r2SCAN+rVV10 predicts that TiK2I2Cl4 (I4/mmm) has a K 3p PDOS per atom integrated over occupied states of 6.0, a normalized first moment of the occupied K 3p projected density of states about the VBM of -12.59 eV, a Ti 3d PDOS per atom integrated over occupied states of 2.5, an I 5p PDOS per atom integrated over occupied states of 5.4, a normalized first moment of the occupied I 5p projected density of states about the VBM of -1.01 eV and a Cl 3p PDOS per atom integrated over occupied states of 5.5.
r2SCAN predicts that AlCa (Cmcm) has a reflectance (λ = 450 nm) of 54 %, a reflectance (λ = 550 nm) of 59 %, a reflectance (λ = 633 nm) of 62 % and a reflectance (λ = 650 nm) of 63 %.